compound; symmetry; system; method; remark; result; expt.
Ni8Cr2O11; P-3; -; r2SCAN+U; -; ΔHf -1.49 eV/atom; -
Pt2Zn(2 1 0) surface; Pnma, orthorhombic; -; DFT (r2SCAN); -; work function Φ 5.19 eV; -
W2Te3Se; Cmce, orthorhombic; -; r2SCAN+rVV10; -; bulk modulus B 42 GPa; -
SrGa4Se7; Pmn21, orthorhombic; -; r2SCAN+rVV10; -; calculated band gap 2.29 eV; -
Th5Bi3; P63/mcm; (0001) surface; r2SCAN+rVV10; -; surface energy γ 1.10 J m-2; -
CsHf3Sb2; P-3m1, trigonal; -; r2SCAN+rVV10; -; ΔHf -0.41 eV/atom; -
Cs6Ga12Ge13Si4Sb5; F-43m, cubic; -; r2SCAN+rVV10; -; bulk modulus B 52 GPa; -
Sc2SnO2; I4/mmm, tetragonal; -; r2SCAN+rVV10; -; "elastic shear modulus 36 GPa; modulus of elasticity 94 GPa"; -
Rb2Mg7Te8; P-4m2, tetragonal; face: (1 1 9); a learned potential, on slabs that it relaxed and DFT didn't; -; "area-weighted surface energy of the Wulff shape (MLIP-relaxed slabs, no DFT relaxation) 0.31 J m-2; Wulff area fraction of the main facet family from slabs relaxed with a machine-learning potential but not with DFT 47 %; equilibrium crystal shape (ECS) flatness (slabs relaxed by ML potential, not DFT) 2.5; Wulff shape elongation (MLIP-relaxed slabs, no DFT relaxation) 1; equilibrium morphology sphericity (slabs optimised by ML potential, not by DFT) 0.79; proportion of the equilibrium habit covered by {119} faces, based on MLP-relaxed slabs without DFT re-relaxation 23 %"; -
Ca3V2O8; C2/m; -; hybrid DFT (HSE06); -; calculated smallest direct gap 5.25 eV; Ca3V2O8 (R3c): optical gap 3.5 eV (fundamental absorption boundary, optical absorption)
Y2Ge3; Fmmm, orthorhombic; -; DFT (r2SCAN); -; ΔHf -0.83 eV/atom; -
CdIn2SiP4; I-42m, tetragonal; -; r2SCAN+rVV10; -; net magnetization 0.00 μ_B/atom; -
Mn(SeO3)2; P21/c; -; hybrid DFT (HSE06); the magnetic order is undecided; "maximum magnetic moment on an individual atom 2.59 μ_B; net magnetization 0.00 T"; -
CsIr4Al2Ge2; P4/mmm, tetragonal; -; DFT (r2SCAN); -; "elastic shear modulus 51 GPa; modulus of elasticity 122 GPa"; -
Ta2C(10-11) surface; P63mc, hexagonal; -; DFT-PBEsol; -; surface energy γ 3.26 J m-2; -
AcSBr; R-3m, rhombohedral; -; r2SCAN+rVV10; -; "mass density 5.56 g/cc; cohesive energy 5.24 eV/atom"; -
PbAl2Se2S2; Cccm, orthorhombic; -; HSEsol; -; V/N 24.0 Å³/atom; -
Fe3Pt4Al; P4/mmm, tetragonal; -; DFT (r2SCAN); -; V/N 14.0 Å³/atom; -
RbPrO2; R-3m, rhombohedral; -; DFT (r2SCAN); -; "mass density 5.56 g/cc; energy relative to the most stable decomposition products -106 meV/atom"; -
CaTa2N2(0001) surface; R-3m, rhombohedral; -; DFT (r2SCAN); -; work function Φ 3.26 eV; -
Hf2Bi2N; R-3m, rhombohedral; -; vdW-DF-cx; -; net magnetization 0.00 μ_B/atom; -
In2GaAlAs4; I-4; Si on Ga's site; the study of a defect (r2SCAN, against HSE06's band edges); -; defect formation energy (DFE) with EF at the center of the band gap, under defect-favoring growth conditions 0.11 eV; -
Pd6Ga2B; P21/c, monoclinic; -; DFT (r2SCAN); -; V/N 14.2 Å³/atom; -
Tl4MoO5(1 1 2) surface; I-4, tetragonal; -; DFT (r2SCAN); -; surface energy γ 0.17 J m-2; -
Y23Fe8SbO48(0 1 0) surface; P1, triclinic; -; r2SCAN+U; -; surface energy γ 0.89 J m-2; -
Be2AsBr; I-42d; (101) surface; r2SCAN+rVV10; -; surface energy γ 0.55 J m-2; -
Zr2TiN4; P2/m; -; DFT (r2SCAN); -; calculated band gap 0.00 eV; -
LiGa3Al2Te2Se6; C2, monoclinic; -; r2SCAN+rVV10; -; ΔHf -0.80 eV/atom; -
ScNiB3(0 1 0) surface; Cmcm, orthorhombic; -; DFT (r2SCAN); on (010), with the saddle 0.47 eV below the gas; r²SCAN barrier height Eb for dissociative chemisorption of gaseous H2S 0.00 eV; -
GaS; C2/m, monoclinic; -; hybrid DFT (HSE06); -; calculated band gap 2.89 eV; GaS (P63/mmc): band gap 2.4 eV (approximate)
MnZr4N5; I4/m, tetragonal; -; DFT (r2SCAN); -; "mass density 6.87 g/cc; energy relative to the most stable decomposition products 12 meV/atom; cohesive energy 6.68 eV/atom; density of states at the Fermi energy 0.20 per eV per atom"; -
MnHf4N5; I4/m, tetragonal; neutral vacant N site; DFT (r2SCAN); -; vacancy-induced change in total magnetic moment 0.01 μ_B; -